Computed values

U₃ZrSb₅ (space group P6₃/mcm) / r2SCAN+rVV10 / avg. Bader charge (U): 1.39 e / avg. Bader charge (Zr): 1.25 e / avg. Bader charge (Sb): -1.09 e
Nb₆MoCo (space group I4/mmm) / DFT (r2SCAN) / average Bader volume per Nb atom: 16.7 Å3 / average Bader volume per Mo atom: 18.8 Å3 / average Bader volume per Co atom: 15.7 Å3
ZrOTe (space group P4/nmm) / r2SCAN+rVV10 shifted to the HSE06 gap / index of refraction at 589 nm for light polarized perpendicular to the c-axis: 4.27 / c-axis refractive index at 589 nm: 3.38
Mg₂Al₂S₅ (space group P3̄m1) / r2SCAN+rVV10 shifted to the HSE06 gap / index of refraction at 589 nm for light polarized perpendicular to the c-axis: 2.24 / c-axis refractive index at 589 nm: 2.31